DFT results

When rhombohedral Mg2NiWO6 (R3, #146) is calculated with derived from displacements and Berry phases for the dielectric response (r2SCAN+U+rVV10), the wavenumber of the lowest infrared-active vibration is 219 cm^-1.

When barite-type rubidium fluoroborate is calculated with HSE06, of the electrons alone, at long wavelengths, the optical birefringence is 0.002 and the refractive index is 1.325. Experimentally, RbBF4 (Pnma) has a refractive index of 1.333 (at 589 nm).

When the (010) face of monoclinic La2NiRhO6 (P2_1/c, #14) is calculated with DFT (r2SCAN), the surface formation energy is 1.39 J/m².

We ran r2SCAN+rVV10 on the (001) face of monoclinic Sc3Te2Se2 (C2/m, #12) and found that its electron work function is 4.37 eV.

When orthorhombic rubidium metavanadate (Pbcm, #57) is calculated with r2SCAN+rVV10, the calculated density is 3.68 g/cm³, the energy above the lowest-energy combination of other phases is -20 meV atom⁻¹ and the atomization energy per atom is 5.44 eV/atom.

We ran DFT (r2SCAN) on orthorhombic dicalcium germanide and found that its bulk elastic modulus is 38 GPa.

When InAlO3 (P63/mmc) is calculated with HSEsol, of the electrons alone, at long wavelengths, the optical birefringence is 0.068 and the refractive index is 1.870.

When the (411) face of tetragonal Nb5Ge3 is calculated with DFT (r2SCAN), the surface formation energy is 2.15 J/m².

When Cu2MgSnTe4 (I-42m) is calculated with Boltzmann equation in r2SCAN+rVV10, the coherence fraction κC/(κP + κC) at 300 K from r2SCAN BTE calculations is 1.21 %, the ratio of κL in the most conductive direction to that in the least conductive at 300 K (Boltzmann transport, r²SCAN) is 1.27, the lattice thermal conductivity along the least conductive direction at 300 K (BTE, r2SCAN) is 5.08 W/m-K, the average phonon broadening relative to mode frequency at 300 K from the BTE with the r2SCAN functional is 1.54 % and the κl,avg (300 K, phonon BTE, r2SCAN) is 6.00 W/m-K.

We ran HSE06+D3 on tetragonal Ga2SiTe (I-42d, #122) and found that its cell volume per atom is 24.9 Å^3/atom.

When the (310) face of tetragonal Fe4Ge (I4/m, #87) is calculated with DFT (r2SCAN), the electron work function is 4.65 eV.

When tetragonal NiTiTeO6 (P4_2nm, #102) (temperature: 300) is calculated with Boltzmann equation in r2SCAN+U (remark: without scattering by spins), the r2SCAN+U direction-averaged lattice thermal conductivity κL at 300 K is 15.7 W/m-K, the lattice thermal conductivity along the least conductive direction at 300 K (BTE, r2SCAN+U) is 15.59 W/m-K and the lattice thermal conductivity anisotropy κ_max/κ_min at 300 K (r2SCAN+U, BTE) is 1.01.

When trigonal Mg2CdO3 (P-3m1, #164) is calculated with DFT (r2SCAN), the cell volume per atom is 10.5 Å^3/atom.

We ran DFT (r2SCAN) on the (221) surface of Mg6Pt (Cmcm) and found that its electron work function is 3.67 eV.

We ran hybrid DFT (HSE06) on hexagonal Zn2GaO2N (P6_3mc, #186) and found that its total magnetic moment per atom is 0.00 Bohr magnetons per atom.

We ran G0W0@r2SCAN on Ca10InNb5O24 (P-1) (start: r²SCAN, carriers: electrons) and found that its me* (G0W0, lightest direction) is 0.81 mₑ, its assured DOS mass md* for electrons from G₀W₀ is 2.29 mₑ, its electron Fermi-surface complexity factor from one-shot GW is 2.8 and its assured Nv*K* for electrons from one-shot GW is 2.3.